Within hybrid DFT (HSE06), oxygen vacancy with 2 incorporated fluorine atoms near the interface of amorphous ZrO2 on amorphous Al2O3 (0.1 Å deep in a-Al2O3, measured from interface 1) (remark: one site in one model; the glass itself may hold the carrier; a nearby site is lower; a lower state of another sort isn't counted; includes a wider rearrangement of the stack; involves a charge at which the stack's own anions bond to each other; its depth differs with its charge; this method missed its lab check) is found to have a thermodynamic transition level ε(+2/0) relative to the valence band maximum of amorphous ZrO2 of 0.89 eV.

Within DFT (r2SCAN), defect complex of an oxygen vacancy and an added nitrogen atom near the a-ZrO2/a-SiO2 heterointerface (1.2 Å deep in a-ZrO2, measured from interface 1) (remark: one site in one model; a metastable level in HSE06; the same calculation in HSE06 missed its lab check) is found to have a thermodynamic transition level ε(0/-1) relative to the valence band maximum of amorphous ZrO2 of 1.22 eV.